Computed values

Crystal & System & Functional & Remark & Log10 of the forward rate constant in s⁻¹ (200 °C) & Log10 of the forward rate constant in s⁻¹ (300 °C) & Log10 of the forward rate constant in s⁻¹ (400 °C) \\
\hline
reaction Mo((CH$_3$)$_3$CN)2(N(CH$_3$)$_2$)2* → Mo((CH$_3$)$_3$CN)(N(CH$_3$)$_2$)2* + (CH$_3$)$_3$CN* on Mo(321) precovered with 5.4 Si per nm² & surface cell area 1.67 nm² & harmonic transition-state theory on RPBE//rev-vdW-DF2 & may be too fast, as any rise to the separated fragments isn't counted; the reactant is unbound in this method, so this means little & 8.6 & 9.4 & 10.1 \\